Calculated properties

- Cr4NbW2O14 (space group P4_2nm): r²SCAN+U compression modulus 234 GPa
- PtHg (space group P4/mmm): DFT (r2SCAN) compression modulus 164 GPa
- WCo3B2 (space group R-3m): DFT (r2SCAN) compression modulus 303 GPa
- KTlBiF6 (space group P31c): DFT (r2SCAN) compression modulus 44 GPa
- Mn3Ni (space group P63/mmc): DFT (r2SCAN) compression modulus 114 GPa
- Ag2CuAsS4 (space group I-42m): DFT (r2SCAN) compression modulus 65 GPa
- MnGa4 (space group Im-3m): DFT (r2SCAN) compression modulus 89 GPa
- FeRu4Al3 (space group P4/mmm): DFT (r2SCAN) compression modulus 225 GPa